Calculated properties

compound, space group, case, theory, out-of-plane strain ε⊥ for the (0001) orientation [%]
MgLu2GeO6, R3, +2.4% biaxial strain in the (0001) plane, r2SCAN, -1.940
Sb₂S₂Te, R3̄m, "(0001) biaxial strain, ε = +1.5%", r2SCAN+D3(BJ), -1.613
MgPb₂Se₃, P3̄m1, "(0001) biaxial strain, ε = +1.2%", PBEsol, -1.197
InGa₃Te₃S, P3m1, "(0001) biaxial strain, ε = -2%", r2SCAN+D3(BJ), 1.153
SiSn, P-6m2, +1.6% biaxial strain in the (0001) plane, HSE06, -0.462
TiTe2, P63mc, +3% biaxial strain in the (0001) plane, r2SCAN+D3(BJ), -2.251
Al₂BAs₃, P3m1, "(0001) biaxial strain, ε = +2%", r2SCAN, -0.825
CdI2-type vanadium(IV) telluride, -, "(0001) biaxial strain, ε = -4.5%", r2SCAN+D3(BJ), 7.577